formula & space group & functional & result \\
\hline
Al$_3$Cu$_2$La & Cmcm & r2SCAN & unscreened Drude plasma energy 2.41 eV; lowest bare plasma energy over all polarisations 2.07 eV; energy of the lowest-lying plasmon 13.79 eV; −Re(ε)/Im(ε) at a wavelength of 633 nm 0.08; percentage of solar radiation absorbed by an opaque slab 39 %; VLT (10 nm film) 20 % \\
C$_{10}$H$_{18}$N$_8$NiO$_2$ & P$\bar{1}$ & r2SCAN+rVV10 & hole effective mass along a direction 2° from [1$\bar{1}$0] 2.3 m0; hole effective mass along a direction 2° from [110] 35 m0 \\
In$_3$IrY$_3$Si$_2$ & P$\bar{6}$2m & r2SCAN & n(In 5p) per atom summed over filled states 2.2; occupied In 5p band centre relative to E$_F$ -3.79 eV; n(Si 3p) per atom summed over filled states 3.1; occupied Si 3p band centre relative to E$_F$ -3.09 eV \\
PuTh$_2$N$_5$ & C2/c & r2SCAN & formation energy -1.43 eV/atom \\
SmIr$_{2}$B$_{2}$ & Fddd & r2SCAN & elastic stiffness C44 42.5 GPa; elastic stiffness C55 104 GPa; elastic stiffness C66 68.1 GPa \\
Cu2In2Sn & C2/c & r2SCAN & real part of the dielectric function at 633 nm -28; dielectric loss factor ε″ at 633 nm wavelength 30 \\
SmGa & Cmcm & r2SCAN & elastic stiffness C11 103 GPa; elastic stiffness C12 43.6 GPa; elastic stiffness C13 47.9 GPa; elastic stiffness C22 112 GPa; elastic stiffness C23 36.9 GPa; elastic stiffness C33 118 GPa \\
C$_{23}$H$_{16}$S & P$\bar{1}$ & r2SCAN+rVV10 & theoretical bandgap energy 2.44 eV \\